Simulation summary

r2SCAN with HSE06 band edges predicts that pyrochlore Sc2Si2O7 [Fd-3m] has a p-type pinning energy E_pin(p) − E_VBM of 1.21 eV and an n-type Fermi-level limit below the conduction band edge of 1.16 eV.

r2SCAN with HSE06 band edges predicts that orthorhombic UO2Cl2 (uranyl chloride) [Pnma] (remark: only lower bounds) has a p-type pinning energy E_pin(p) − E_VBM of 0.83 eV.

r2SCAN with HSE06 band edges gives triclinic Ba4F17La3 [P1] (remark: only lower bounds) a p-type pinning energy E_pin(p) − E_VBM of 0.80 eV and an n-type Fermi-level limit below the conduction band edge of 1.39 eV.

r2SCAN with HSE06 band edges predicts that orthorhombic In2O5Sn [Cmcm] has a p-type pinning energy E_pin(p) − E_VBM of 2.11 eV and an n-type Fermi-level limit below the conduction band edge of -0.93 eV.

r2SCAN with HSE06 band edges predicts that alpha-yttrium sulfide fluoride [P4/nmm] has a p-type pinning energy E_pin(p) − E_VBM of 0.08 eV and an n-type Fermi-level limit below the conduction band edge of -1.28 eV.

r2SCAN with HSE06 band edges predicts that orthorhombic Ge3O8Sn [Immm] has a p-type pinning energy E_pin(p) − E_VBM of 1.00 eV and an n-type Fermi-level limit below the conduction band edge of -1.41 eV.

r2SCAN with HSE06 band edges predicts that monoclinic As2Hf2IrRh [Pm] has a p-type pinning energy E_pin(p) − E_VBM of -0.53 eV and an n-type Fermi-level limit below the conduction band edge of -0.87 eV.

r2SCAN with HSE06 band edges gives monoclinic ClErMoO4 [C2/m] (remark: only lower bounds) a p-type pinning energy E_pin(p) − E_VBM of 0.86 eV and an n-type Fermi-level limit below the conduction band edge of -0.01 eV.

r2SCAN+rVV10 with HSE06 band edges gives tetragonal AgCd2GaSe4 [I-42m] a p-type pinning energy E_pin(p) − E_VBM of 0.45 eV and an n-type Fermi-level limit below the conduction band edge of 0.13 eV.

r2SCAN with HSE06 band edges gives InGeO3 [P-31m] a p-type pinning energy E_pin(p) − E_VBM of 1.40 eV and an n-type Fermi-level limit below the conduction band edge of -0.86 eV.

r2SCAN with HSE06 band edges gives trigonal As2CaO6 [P-31m] a p-type pinning energy E_pin(p) − E_VBM of 1.40 eV and an n-type Fermi-level limit below the conduction band edge of 0.87 eV.

r2SCAN with HSE06 band edges gives cubic Mg6O8Ti [Fm-3m] (remark: only lower bounds) a p-type pinning energy E_pin(p) − E_VBM of 2.49 eV and an n-type Fermi-level limit below the conduction band edge of 0.35 eV.

r2SCAN with HSE06 band edges gives monoclinic Bi2O9Sr4 [P2_1/c] a p-type pinning energy E_pin(p) − E_VBM of 2.04 eV.

r2SCAN+rVV10 with HSE06 band edges gives monoclinic Al2Se3 (aluminium selenide) [Cc] (remark: only lower bounds) a p-type pinning energy E_pin(p) − E_VBM of 0.00 eV and an n-type Fermi-level limit below the conduction band edge of -0.03 eV.

r2SCAN+rVV10 with HSE06 band edges predicts that orthorhombic Pd3Rb2Se4 [Fddd] (remark: only lower bounds) has a p-type pinning energy E_pin(p) − E_VBM of -0.77 eV and an n-type Fermi-level limit below the conduction band edge of -0.33 eV.

r2SCAN with HSE06 band edges gives ABW-type AlO4RbSi (remark: only lower bounds) a p-type pinning energy E_pin(p) − E_VBM of 1.31 eV and an n-type Fermi-level limit below the conduction band edge of -0.01 eV.